First-principles data

compound, symmetry, case, method, remark, result
cubic Y2O3, -, manganese interstitial (Mn_{i}), r2SCAN with HSE06 band edges, -, emission width at 300 K (electron capture at charge +3) 0.84 eV
X2-Y2SiO5, -, "(110)-oriented surface, SiO2-terminated, with O beneath, from the bulk band edges", r2SCAN, -, ionization energy 7.03 eV
rhombohedral Mg2ScCr3S8, R-3m, "(01-12)-oriented surface, terminated by a half layer of Mg, with 2 S beneath, from the bulk band edges", HSE06, -, electron affinity 3.58 eV
orthorhombic ZrGe2, Cmcm, dilute As dopant, r2SCAN, it replaces Ge; with a chemical potential of -0.13 eV for the replaced atom, heat of solution from its element -0.19 eV